| Compound | Space group | Method | Remark | Result |
|---|---|---|---|---|
| CaNbO6Sr2 | P21/c | r²SCAN | - | elastic stiffness constant C11 191 GPa; elastic stiffness constant C12 88.0 GPa; elastic stiffness constant C13 77.3 GPa; elastic stiffness constant C22 184 GPa; elastic stiffness constant C23 70.0 GPa; elastic stiffness constant C33 192 GPa |
| SrCaCuGe3 | Fmmm | r²SCAN | - | average Bader volume of Sr 19.2 Å³; average Bader volume of Ca 15.0 Å³; average Bader volume of Cu 20.1 Å³; average Bader volume of Ge 27.3 Å³ |
| YFe2SiP | I4mm | r²SCAN | With all its spins parallel, the crystal lies 16 meV per spin above this order in r2SCAN, which is far less than in the model. So its spins don't follow the model, and none of these values can be relied on | avg. spin mag. moment per Fe (own + induced) 1.9 μ_B |
| InIr2Mg2RhY3 | Amm2 | r²SCAN | - | electronic density of states at the Fermi level N(EF) 0.65 per eV per atom |
| Ba2S4V | I4/mmm | HSE | - | theoretical Eg 0.00 eV |
| Co3Mg2 | C2/m | r²SCAN | - | mean net atomic charge of Mg from Bader analysis 1.50 e; mean net atomic charge of Co from Bader analysis -0.99 e |
| TlCaMnCl6 | P-3 | r²SCAN+U+rVV10 | - | cell volume per atom 27.2 Å³ per atom |
| Ca3Ni4Cu4 | I-43m | r²SCAN | - | −Re(ε)/Im(ε) at a wavelength of 633 nm 0.40; solar absorptivity of the opaque material 36 %; daylight transmittance of a 10 nm film 30 %; average interband contribution to Im(ε) in the 800–2500 nm range 54 |